Computed values

Calculations on Rb3Au8Sn6 (C2/m) with r2SCAN yield a formation enthalpy of -0.24 eV/atom.